Calculated properties

r²SCAN+rVV10 run on BC35N2 (Cm, No. 8) finished: magnetic moment per atom = 0.00 μB/atom
HSE06+D3 run on Cd4TiO2F8 (P4/nmm) finished: magnetic moment per atom = 0.00 μB/atom
HSE06 run on indium iridium oxide In29Ir3O48 (R-3, No. 148) finished: magnetic moment per atom = 0.00 μB/atom
r²SCAN+rVV10 run on cesium sodium platinum telluride Cs3NaPt2Te6 (C2/m, No. 12) finished: magnetic moment per atom = 0.00 μB/atom
HSE06 run on NaLiCaSiTe4 (P21/m) finished: magnetic moment per atom = 0.00 μB/atom
r²SCAN run on intermetallic Zr2Pb (P63/mmc, No. 194) finished: magnetic moment per atom = 0.00 μB/atom
r²SCAN run on V24Si24SbAs22Te (P4mm, No. 99) finished: magnetic moment per atom = 0.00 μB/atom
r²SCAN run on KLiTlGaF6 (F-43m) finished: magnetic moment per atom = 0.00 μB/atom
r²SCAN run on Y4Co7Ga (R-3m) (remark: the magnetic order is undecided) finished: magnetic moment per atom = 0.73 μB/atom
HSE06 run on SrHfB2O6 (R-3, No. 148) finished: magnetic moment per atom = 0.00 μB/atom
r²SCAN+U run on V4AlMg2LiO8 (C222, No. 21) finished: magnetic moment per atom = 0.00 μB/atom
r²SCAN run on Sr3NaSiS3 (P-42m, No. 111) finished: magnetic moment per atom = 0.00 μB/atom
r²SCAN+rVV10 run on cesium rubidium cadmium chloride CsRbCd2Cl6 (Pmn21, No. 31) finished: magnetic moment per atom = 0.00 μB/atom
r²SCAN run on Nb2Hf2Si4Sb2TeS (P4mm, No. 99) finished: magnetic moment per atom = 0.00 μB/atom
r²SCAN run on Ir2CoTe3I3 (P42/mmc, No. 131) finished: magnetic moment per atom = 0.00 μB/atom
r²SCAN+rVV10 run on SnGe2As3 (C2/m) finished: magnetic moment per atom = 0.00 μB/atom
r²SCAN+rVV10 run on Li3In3SiTe4Se4 (Pc) finished: magnetic moment per atom = 0.00 μB/atom
r²SCAN+rVV10 run on Zn2PI (Pna21, No. 33) finished: magnetic moment per atom = 0.00 μB/atom
r²SCAN run on NaPaPd6 (P4/mmm) finished: magnetic moment per atom = 0.00 μB/atom
r²SCAN run on copper aluminum telluride Cu3Al2Te5 (Cmc21, No. 36) finished: magnetic moment per atom = 0.00 μB/atom
r²SCAN+rVV10 run on magnesium aluminum telluride MgAl2Te4 (I-4, No. 82) finished: magnetic moment per atom = 0.00 μB/atom
r²SCAN run on Na2TaW5N8 (Pmmn) finished: magnetic moment per atom = 0.00 μB/atom
r²SCAN run on Ir4Ni2Sr2KGe2Si2As2 (I4/mmm, No. 139) finished: magnetic moment per atom = 0.00 μB/atom
r²SCAN run on gadolinium molybdenum oxide Gd2MoO6 (I41/acd, No. 142) finished: magnetic moment per atom = 0.00 μB/atom